First-principles data

Calculations on an O dangling bond (backed by two Al) near the interface of amorphous Al2O3 on monolayer MoS2 (1.2 Å into the amorphous Al2O3 from interface 1) with TASK (remark: one site in one model; shallow levels aren't counted; the defect moves or rebonds away from this site; includes a wider rearrangement of the stack; its depth differs with its charge) yield a lowest-energy charge state when the Fermi level lies at the monolayer MoS2 valence-band edge of 1 e and a stable charge state with the Fermi level at the conduction band minimum of monolayer MoS2 of -1 e.